Computed values

According to HSE, MnTi7O16 (Pmm2) has a calculated band gap of 2.30 eV.
At the r²SCAN level, Cs5Mo4AsO16 (P1) shows a net moment of 0.00 μB/atom.
At the r²SCAN level, Th3GeSi4 (Amm2) shows a shear modulus of 57 GPa and a Young's modulus of 142 GPa.
At the r²SCAN+rVV10 level, GeNb3S6 (P6_322) shows a net moment of 0.00 μB/atom.
At the r²SCAN level, Zr6Pd16Al7 (Fm-3m) shows a density of 8.66 g/cm³, an energy above competing phases of -11 meV/atom, a cohesive energy of 5.18 eV/atom and a states at Fermi level of 0.52 per eV per atom.
At the r²SCAN level, the (111) surface plane of HfTiSi4 (Amm2) shows a surface energy of 1.68 J/m2.
At the r²SCANh level, CaMg15Ge16AsN31 (P1) shows a calculated band gap with spin-orbit coupling of 3.12 eV, a density of 4.48 g/cm³ and an energy above competing phases of 61 meV/atom.
At the r²SCAN level, TaMo2Sb (P4/nmm) shows a volume of 19.1 Å³/atom.